Relaxed structures from a DFT study of the gas-phase ligand exchange Nb(N(CH3)2)5 + Si2H6 → NbH(N(CH3)2)4 + CH3N(CH3)SiH2SiH3

They can include metastable forms and fragments. Learned potentials proposed many of the starting structures.

The products' complex (10 C, 36 H, 5 N, 1 Nb and 2 Si atoms, singlet), relaxed in ωB97X-D3(BJ):
54
pbc="F F F"
Nb -0.359 0.147 -0.169
C -1.239 -2.822 -0.452
H -1.897 -2.472 0.354
H -0.653 -3.682 -0.072
H -1.872 -3.202 -1.277
N -0.384 -1.746 -0.909
C 0.364 -2.139 -2.09
H 0.976 -1.307 -2.466
H 1.033 -3 -1.899
H -0.326 -2.443 -2.904
C 2.439 0.425 1.668
H 3.444 0.154 2.043
H 2.459 1.47 1.328
H 1.723 0.359 2.495
N 2.02 -0.47 0.573
C 3.069 -0.498 -0.465
H 3.26 0.513 -0.843
H 4.019 -0.899 -0.065
H 2.751 -1.126 -1.304
C -3.003 -0.403 -1.626
H -2.301 -0.991 -2.229
H -3.496 0.334 -2.289
H -3.79 -1.087 -1.255
N -2.324 0.268 -0.527
C -3.301 1.034 0.233
H -4.146 0.388 0.538
H -2.854 1.452 1.14
H -3.725 1.862 -0.369
C -0.058 1.255 -2.848
H -0.544 2.229 -3.057
H -0.835 0.479 -2.909
H 0.663 1.056 -3.665
N 0.598 1.249 -1.551
C 1.612 2.272 -1.475
H 2.016 2.346 -0.458
H 2.45 2.085 -2.175
H 1.193 3.264 -1.736
C -0.559 1.73 2.602
H -1.553 2.09 2.938
H 0.189 2.426 3.032
H -0.403 0.735 3.032
N -0.47 1.69 1.157
C -0.732 3.027 0.635
H -1.686 3.431 1.027
H 0.064 3.738 0.935
H -0.801 3.026 -0.46
Si 1.851 -2.12 1.235
H 3.206 -2.395 1.822
H -0.282 -0.606 1.443
H 1.704 -3.098 0.137
Si 0.341 -2.428 2.967
H 0.846 -3.59 3.764
H -1.045 -2.749 2.561
H 0.35 -1.259 3.886
